{"compound": "SnGe5C2", "space_group": "Pmm2", "method": "r2SCAN", "density of electronic states g(E) within roughly 0.2 eV on either side of the Fermi level [states/eV per atom]": 0.038}
{"compound": "Sn2ZnBi2", "space_group": "I4/mmm", "method": "r2SCAN+SOC", "density of electronic states g(E) within roughly 0.2 eV on either side of the Fermi level [states/eV per atom]": 0.513}
{"compound": "BaMn2Al2", "space_group": "I4/mmm", "method": "HSE06", "density of electronic states g(E) within roughly 0.2 eV on either side of the Fermi level [states/eV per atom]": 0.602, "maximum local spin moment [μB]": 4.637}
{"compound": "NpTe", "space_group": "Fm-3m", "method": "HSE06", "density of electronic states g(E) within roughly 0.2 eV on either side of the Fermi level [states/eV per atom]": 1.640, "spin polarization near the Fermi level [%]": 81.54, "maximum local spin moment [μB]": 4.023}
{"compound": "Cu2HgGeSeS2Te", "space_group": "Cm", "method": "PBEsol", "density of electronic states g(E) within roughly 0.2 eV on either side of the Fermi level [states/eV per atom]": 0.063, "VRH shear modulus G [GPa]": 23.90, "Hill Young's modulus EH [GPa]": 64.08, "Poisson's ratio (Voigt–Reuss–Hill average)": 0.341, "isotropic aggregate VP [km/s]": 3.974, "polycrystalline transverse sound velocity [km/s]": 1.954}
{"compound": "Nb5W2", "space_group": "R-3m", "method": "HSE12s+SOC", "density of electronic states g(E) within roughly 0.2 eV on either side of the Fermi level [states/eV per atom]": 0.886}
{"compound": "Mg4GaIn5", "space_group": "P4/mmm", "method": "optB88-vdW", "density of electronic states g(E) within roughly 0.2 eV on either side of the Fermi level [states/eV per atom]": 0.383}
{"compound": "AuSi4P2", "space_group": "C2/m", "method": "rev-vdW-DF2", "density of electronic states g(E) within roughly 0.2 eV on either side of the Fermi level [states/eV per atom]": 0.274}
{"compound": "Ti3Ru2Al", "space_group": "P4/mmm", "system": "keeping the Ti3Cu2Al lattice", "method": "r2SCAN+rVV10", "density of electronic states g(E) within roughly 0.2 eV on either side of the Fermi level [states/eV per atom]": 0.797}
{"compound": "Mn2GeAl", "space_group": "P4/mmm", "method": "optB86b-vdW", "density of electronic states g(E) within roughly 0.2 eV on either side of the Fermi level [states/eV per atom]": 1.080, "average band velocity magnitude at EF [10⁵ m/s]": 2.337, "spin polarization near the Fermi level [%]": -80.29, "maximum local spin moment [μB]": 1.305}
{"compound": "SrMoF6", "space_group": "Fm-3m", "method": "r2SCAN", "density of electronic states g(E) within roughly 0.2 eV on either side of the Fermi level [states/eV per atom]": 0.979, "spin polarization near the Fermi level [%]": 100, "maximum local spin moment [μB]": 1.301}
{"compound": "AgCu7", "space_group": "Fm-3m", "method": "LDA", "density of electronic states g(E) within roughly 0.2 eV on either side of the Fermi level [states/eV per atom]": 0.305}
{"compound": "CeCoNiAs2", "space_group": "P4/nmm", "method": "r2SCAN+SOC", "density of electronic states g(E) within roughly 0.2 eV on either side of the Fermi level [states/eV per atom]": 0.745}
{"compound": "L12 NbCo3", "space_group": "Pm-3m", "system": "-1.6% uniaxial strain parallel to [001]", "method": "N12", "density of electronic states g(E) within roughly 0.2 eV on either side of the Fermi level [states/eV per atom]": 1.001, "average band velocity magnitude at EF [10⁵ m/s]": 2.590, "strain energy Es [meV per atom]": 2.454, "longitudinal stress in uniaxial tension (+) or compression (−) [GPa]": -4.231}
{"compound": "In3GaNAs3", "space_group": "R3m", "system": "at a pressure of 2 GPa", "method": "SCAN+rVV10", "density of electronic states g(E) within roughly 0.2 eV on either side of the Fermi level [states/eV per atom]": 0.117}
{"compound": "Au5Si", "space_group": "C2/m", "method": "LDA", "density of electronic states g(E) within roughly 0.2 eV on either side of the Fermi level [states/eV per atom]": 0.290}
{"compound": "Ba2CoOsO6", "space_group": "I4/mmm", "system": "keeping the Sr2CoOsO6 lattice", "method": "BEEF-vdW", "density of electronic states g(E) within roughly 0.2 eV on either side of the Fermi level [states/eV per atom]": 0.835, "spin polarization near the Fermi level [%]": 26.53, "maximum local spin moment [μB]": 2.577}
{"compound": "AlPd6Te", "space_group": "P4/mmm", "method": "r2SCAN-L", "density of electronic states g(E) within roughly 0.2 eV on either side of the Fermi level [states/eV per atom]": 0.604}
{"compound": "Zr2CrAg", "space_group": "P4/mmm", "method": "r2SCAN", "density of electronic states g(E) within roughly 0.2 eV on either side of the Fermi level [states/eV per atom]": 0.946, "average band velocity magnitude at EF [10⁵ m/s]": 3.173}
{"compound": "SnVMoS6", "space_group": "P3m1", "system": "at a pressure of 4 GPa", "method": "r2SCAN+SOC", "density of electronic states g(E) within roughly 0.2 eV on either side of the Fermi level [states/eV per atom]": 0.274, "maximum local spin moment [μB]": 1.265, "largest orbital moment magnitude on any atom [μB]": 0.017}
{"compound": "Ca3In2Ge4", "space_group": "C2/m", "method": "r2SCAN", "density of electronic states g(E) within roughly 0.2 eV on either side of the Fermi level [states/eV per atom]": 0.126}
{"compound": "HfTa2Si2", "space_group": "P4/mbm", "method": "r2SCAN", "density of electronic states g(E) within roughly 0.2 eV on either side of the Fermi level [states/eV per atom]": 0.189}
{"compound": "ZrHf3Si3Ge", "space_group": "Pm", "method": "revTPSS", "density of electronic states g(E) within roughly 0.2 eV on either side of the Fermi level [states/eV per atom]": 0.278}
{"compound": "Co2Pt3", "space_group": "R-3m", "system": "keeping the Ir2Pt3 lattice", "method": "PBEsol", "density of electronic states g(E) within roughly 0.2 eV on either side of the Fermi level [states/eV per atom]": 1.284, "spin polarization near the Fermi level [%]": -37.27, "maximum local spin moment [μB]": 1.892}